- reaction Ru(tmm)* → Ru(CH2C(CH)CH2)* + H* on Ru(0001), tmm: trimethylenemethane: harmonic transition-state theory on rev-vdW-DF2 (remark: this method missed its lab check on barriers) log10 of the forward rate constant in s⁻¹ (200 °C) 9.2, log10 of the forward rate constant in s⁻¹ (300 °C) 9.9, log10 of the forward rate constant in s⁻¹ (400 °C) 10.4, log10 of the backward rate constant in s⁻¹ (300 °C, per site at unit coverages) 6.4
- dissociation of CH₃C(CH₂)CH₂* into CH₃C(CH)CH₂* and H* on N-terminated ε-TaN(101̄1): harmonic transition-state theory on RPBE//rev-vdW-DF2 log10 of the forward rate constant in s⁻¹ (200 °C) 7.4, log10 of the forward rate constant in s⁻¹ (300 °C) 8.6, log10 of the forward rate constant in s⁻¹ (400 °C) 9.5, log10 of the backward rate constant in s⁻¹ (300 °C, per site at unit coverages) 2.2
- elementary step CH₃OH* + F* → CH₃O* + HF* on Mo(321): harmonic transition-state theory on rev-vdW-DF2 (remark: this method missed its lab check on barriers) log10 of the forward rate constant in s⁻¹ (200 °C, per site at unit coverages) 5.8, log10 of the forward rate constant in s⁻¹ (300 °C, per site at unit coverages) 7.0, log10 of the forward rate constant in s⁻¹ (400 °C, per site at unit coverages) 7.9, log10 of the backward rate constant in s⁻¹ (300 °C, per site at unit coverages) 9.3
- adsorbed NH₂ + adsorbed O → adsorbed NH + adsorbed OH on Al-terminated Al₃Ta(110): harmonic transition-state theory on rev-vdW-DF2 (remark: this method missed its lab check on barriers) log10 of the forward rate constant in s⁻¹ (200 °C, per site at unit coverages) 2.9, log10 of the forward rate constant in s⁻¹ (300 °C, per site at unit coverages) 4.6, log10 of the forward rate constant in s⁻¹ (400 °C, per site at unit coverages) 5.8, log10 of the backward rate constant in s⁻¹ (300 °C, per site at unit coverages) 7.7
- the reaction CH3Cl* → CH3* + Cl* on Rh(111): harmonic transition-state theory on optB88-vdW//rev-vdW-DF2 (remark: the same calculation in rev-vdW-DF2 missed its lab check on barriers) log10 of the forward rate constant in s⁻¹ (200 °C) 5.1, log10 of the forward rate constant in s⁻¹ (300 °C) 6.5, log10 of the forward rate constant in s⁻¹ (400 °C) 7.5, log10 of the backward rate constant in s⁻¹ (300 °C, per site at unit coverages) -2.8, log10 of the reaction probability per collision from the gas (300 °C) -3.4
- loss of one H atom from adsorbed CH₂CHCHCHO to the Ir(211) surface, leaving CH₂CHCHCO* and H*: harmonic transition-state theory on RPBE//rev-vdW-DF2 log10 of the forward rate constant in s⁻¹ (200 °C) 7.1, log10 of the forward rate constant in s⁻¹ (300 °C) 8.2, log10 of the forward rate constant in s⁻¹ (400 °C) 8.9, log10 of the backward rate constant in s⁻¹ (300 °C, per site at unit coverages) 5.5
- fragmentation of adsorbed CH₂OH into CH₂ and OH adspecies on Si-terminated TaSi₂(101̄2): harmonic transition-state theory on rev-vdW-DF2 (remark: this method missed its lab check on barriers) log10 of the forward rate constant in s⁻¹ (200 °C) 5.7, log10 of the forward rate constant in s⁻¹ (300 °C) 7.0, log10 of the forward rate constant in s⁻¹ (400 °C) 8.0
- SiHN(C(CH₃)(NCH₃))(CH₃)* → SiN(C(CH₃)(NCH₃))(CH₃)* + H* on the Co/Si-terminated CoSi(100) surface: harmonic transition-state theory on r2SCAN+rVV10//rev-vdW-DF2 (remark: the same calculation in rev-vdW-DF2 missed its lab check on barriers; the slab's lower magnetic state isn't used) log10 of the forward rate constant in s⁻¹ (200 °C) 9.8, log10 of the forward rate constant in s⁻¹ (300 °C) 10.4, log10 of the forward rate constant in s⁻¹ (400 °C) 10.8, log10 of the backward rate constant in s⁻¹ (300 °C, per site at unit coverages) 13.1
- carbon-depositing step CCC* → C2* + C* on silicon-terminated Mo₅Si₃(110): harmonic transition-state theory on rev-vdW-DF2 (remark: this method missed its lab check on barriers; the saddle has no imaginary mode on a rigid slab) log10 of the forward rate constant in s⁻¹ (200 °C) -5.5, log10 of the forward rate constant in s⁻¹ (300 °C) -2.3, log10 of the forward rate constant in s⁻¹ (400 °C) 0.0, log10 of the backward rate constant in s⁻¹ (300 °C, per site at unit coverages) 8.5
- reaction cyclo[CH(SiCl3)CHCHCHCH]* → cyclo[CH(SiCl2)CHCHCHCH]* + Cl* on Ni/Si-terminated NiSi(010) (axes b < a < c): harmonic transition-state theory on r2SCAN+rVV10//rev-vdW-DF2 (remark: the same calculation in rev-vdW-DF2 missed its lab check on barriers) log10 of the forward rate constant in s⁻¹ (200 °C) -2.8, log10 of the forward rate constant in s⁻¹ (300 °C) 0.0, log10 of the forward rate constant in s⁻¹ (400 °C) 2.0, log10 of the backward rate constant in s⁻¹ (300 °C, per site at unit coverages) -9.6, log10 of the reaction probability per collision from the gas (300 °C) 0.0
- loss of one O atom from adsorbed CF₃C(O)CC(O)CF(O)O to the Cu(111) surface, leaving CF₃C(O)CC(O)CFO* and O*: harmonic transition-state theory on optB88-vdW//rev-vdW-DF2 (remark: the same calculation in rev-vdW-DF2 missed its lab check on barriers) log10 of the forward rate constant in s⁻¹ (200 °C) 9.8, log10 of the forward rate constant in s⁻¹ (300 °C) 10.4, log10 of the forward rate constant in s⁻¹ (400 °C) 10.8, log10 of the backward rate constant in s⁻¹ (300 °C, per site at unit coverages) 6.8
- dissociation of adsorbed RhH into adsorbed Rh and adsorbed H on Al/Rh-terminated RhAl(110): harmonic transition-state theory on r2SCAN+rVV10//rev-vdW-DF2 (remark: the same calculation in rev-vdW-DF2 missed its lab check on barriers) log10 of the forward rate constant in s⁻¹ (200 °C) 12.0, log10 of the forward rate constant in s⁻¹ (300 °C) 12.2, log10 of the forward rate constant in s⁻¹ (400 °C) 12.3, log10 of the backward rate constant in s⁻¹ (300 °C, per site at unit coverages) 11.9
- reaction TiCpCl2* → TiCl2* + (Cp)* on Si-terminated C54-TiSi2(111): harmonic transition-state theory on r2SCAN+rVV10//rev-vdW-DF2 (remark: the same calculation in rev-vdW-DF2 missed its lab check on barriers; the saddle is mainly another motion than the bond's breaking) log10 of the forward rate constant in s⁻¹ (200 °C) 2.0, log10 of the forward rate constant in s⁻¹ (300 °C) 4.0, log10 of the forward rate constant in s⁻¹ (400 °C) 5.4
- reaction Ru(acac)2(CO)2* → Ru(CH3C(O)CC(CH3)O)(acac)(CO)2* + H* on Ru/Si-terminated CsCl-type RuSi(110), acac: acetylacetonate: harmonic transition-state theory on rev-vdW-DF2 (remark: this method missed its lab check on barriers) log10 of the forward rate constant in s⁻¹ (200 °C) 3.2, log10 of the forward rate constant in s⁻¹ (300 °C) 4.8, log10 of the forward rate constant in s⁻¹ (400 °C) 5.8, log10 of the backward rate constant in s⁻¹ (300 °C, per site at unit coverages) -3.8, log10 of the reaction probability per collision from the gas (300 °C) -7.6
- the reaction Mo((CH3)3CN)* → Mo(CH3C(CH2)(CH3)N)* + H* on Si-terminated Mo3Si(110): harmonic transition-state theory on optB88-vdW//rev-vdW-DF2 (remark: the same calculation in rev-vdW-DF2 missed its lab check on barriers; the barrier may be too low, as DFT didn't follow the whole path) log10 of the forward rate constant in s⁻¹ (200 °C) 4.8, log10 of the forward rate constant in s⁻¹ (300 °C) 6.2, log10 of the forward rate constant in s⁻¹ (400 °C) 7.2, log10 of the backward rate constant in s⁻¹ (300 °C, per site at unit coverages) 12.0
- the reaction CH3C(CH2)OH* → CH3C(CH)OH* + H* on Al/Co-terminated CoAl(110): harmonic transition-state theory on RPBE//rev-vdW-DF2 log10 of the forward rate constant in s⁻¹ (200 °C) 11.3, log10 of the forward rate constant in s⁻¹ (300 °C) 11.7, log10 of the forward rate constant in s⁻¹ (400 °C) 12.0, log10 of the backward rate constant in s⁻¹ (300 °C, per site at unit coverages) 7.6, log10 of the reaction probability per collision from the gas (300 °C) -3.5
- decomposition SiCl₂CH₃* → SiClCH₃* + Cl* over Si-terminated IrSi(011), indexed with b < a < c: harmonic transition-state theory on rev-vdW-DF2 (remark: this method missed its lab check on barriers) log10 of the forward rate constant in s⁻¹ (200 °C) 12.4, log10 of the forward rate constant in s⁻¹ (300 °C) 12.4, log10 of the forward rate constant in s⁻¹ (400 °C) 12.4, log10 of the backward rate constant in s⁻¹ (300 °C, per site at unit coverages) 7.3
- elementary step cyclo[C(CH₂CH₃)CH₂CH₂CH₂CH₂]_ads → cyclo[C(CH₂CH₃)CH₂CH₂CH₂CH]_ads + H_ads at the Si-terminated CoSi₂(111) surface: harmonic transition-state theory on r2SCAN+rVV10//rev-vdW-DF2 (remark: the same calculation in rev-vdW-DF2 missed its lab check on barriers) log10 of the forward rate constant in s⁻¹ (200 °C) 3.8, log10 of the forward rate constant in s⁻¹ (300 °C) 5.5, log10 of the forward rate constant in s⁻¹ (400 °C) 6.8, log10 of the backward rate constant in s⁻¹ (300 °C, per site at unit coverages) 5.7
- H atom transfer from adsorbed Si₃H₈ to the Si-terminated (112) surface of tetragonal MoSi₂, leaving SiH₃SiHSiH₃*: harmonic transition-state theory on optB88-vdW//rev-vdW-DF2 (remark: the same calculation in rev-vdW-DF2 missed its lab check on barriers) log10 of the forward rate constant in s⁻¹ (200 °C) 7.7, log10 of the forward rate constant in s⁻¹ (300 °C) 8.5, log10 of the forward rate constant in s⁻¹ (400 °C) 9.0, log10 of the backward rate constant in s⁻¹ (300 °C, per site at unit coverages) -1.6, log10 of the reaction probability per collision from the gas (300 °C) -2.6
- AlH(N(CH₃)₃)* → AlH* + N(CH₃)₃* on the Co(0001) surface: harmonic transition-state theory on RPBE//rev-vdW-DF2 log10 of the forward rate constant in s⁻¹ (200 °C) 6.3, log10 of the forward rate constant in s⁻¹ (300 °C) 7.6, log10 of the forward rate constant in s⁻¹ (400 °C) 8.5, log10 of the backward rate constant in s⁻¹ (300 °C, per site at unit coverages) 12.2